AgMg$_{15}$Si$_{16}$O$_{48}$ [Cmm2]
functional: r2SCAN meta-GGA
shear modulus: 121 GPa
Young's modulus: 307 GPa